DFT results

1. MgRu2O8 (#1): r2SCAN+rVV10 average Bader volume per Mg atom 5.1 Å³, average Bader volume per Ru atom 11.4 Å³, average Bader volume per O atom 17.3 Å³
2. Na2CeAcS4 (#10): r2SCAN+rVV10 ΔH_f -2.08 eV per atom